Simulation summary

Q: What does DD-PBE0 on HSE06 geometries give for Ru$_{Ge}$ in rutile GeO$_2$ (P4$_2$/mnm, No. 136) (charge 0, spin 1, about D2h symmetry, nucleus: Ru with 6 O at 1.95 Å, part of the defect and with the most spin) (remark: transition-metal guests' couplings missed their lab check; the orbital term is left out, and may be large)?
A: The ¹⁰¹Ru Fermi-contact hyperfine parameter is 81.8 MHz and the axial HFC constant b for Ru-101 (A$_{parallel}$ = a + 2b) is -18.9 MHz.

Q: What does LDA give for Ge,Ce co-doped antipolar orthorhombic Pbca ZrO$_2$ with 6.25% Ge and 6.25% Ce on the cation sites (σ = 0, single SQS configuration, Zr$_{28}$Ge$_2$Ce$_2$O$_{64}$) (remark: not checked against measurements)?
A: The shortest lattice parameter of the pseudocubic cell is 5.005 Å, the intermediate pseudocubic lattice parameter is 5.042 Å and the longest pseudocubic lattice parameter is 5.200 Å.